Computed values

MgSiO3 [C2/m]; SCAN+rVV10; electron effective mass: 0.43 m_e